Sn₃Te₄Se₂, nanosheet by revPBE (remark: doubtful: it includes the strain energy of another functional's geometry) -> energy of mixing from SnTe2 and SnSe2 as such sheets 7.150 meV/atom
titanium palladium silicide (TiPdSi) (F4̄3m, #216), (110) facet, 8.2-Å-thick slab by PBEsol -> electron affinity 4.05 eV
Nb₄CN₂ (I4̄m2, #119), V_N⁰ (site 1 of 2), 35-atom host supercell, chemical potentials taken from the elemental phases by r2SCAN+SOC (remark: doubtful: it includes the strain energy of another functional's geometry) -> defect formation energy 2.30 eV
cobalt nickel ruthenium silicide (Co₂NiRuSi₈) (I4/mmm, #139) by SCAN -> density of states within about 0.4 eV of the Fermi level 0.339 states/eV per atom